DFT results

DFT-r2SCAN run on B2AsBi (space group #160) finished: computed minimum direct band gap = 0.283 eV
TM run on W3Pd2 (space group #139), +3% biaxial strain in the (110) plane, other dimensions held finished: density of states within about 0.2 eV of the Fermi energy = 0.781 states/eV per atom
HSE06+D3 run on Ge2H2Cl4 (space group #14) (remark: doubtful) finished: hole effective mass (harmonic mean over directions) = 8.836 m0
DFT-HSE06 run on Ti3WN6 (space group #36), on the lattice of Zr3WN6 finished: computed band gap = 1.9 eV
RPA@r2SCAN run on YV2Co2 (space group I4/mmm) (remark: doubtful: it includes the strain energy of another functional's geometry) finished: E_f = -0.1 eV per atom
DFT-r2SCAN run on Ta2TiWCo8 (space group #115), at 8 GPa finished: magnetic moment = 1.0 μ_B/atom
DFT-PBEsol run on Be2CuScTe4 (space group #121), on the lattice of Be2CuGaTe4 finished: bulk elastic modulus = 69 GPa
DFT (LDA) run on V7Ni (space group #139) finished: density of states within about 0.2 eV of the Fermi energy = 0.981 states/eV per atom
rev-vdW-DF2 run on PtS2 (space group #166), at 4 GPa finished: computed band gap = 0.8 eV [experiment: PtS2 (P-3m1) at ambient pressure: band gap 0.95 eV (layer-type structure)]
PET-OMat-S (machine-learned potential) run on CrPt2In (space group #123) finished: Debye temperature from elastic constants = 277.2 K
DFT (LDA) run on Ti4Mn3Rh (space group #123) finished: computed band gap = 0.0 eV
HSE06+D3(BJ) run on Sb2S7 (space group P-1), -3% biaxial strain in the (001) plane finished: computed band gap = 1.8 eV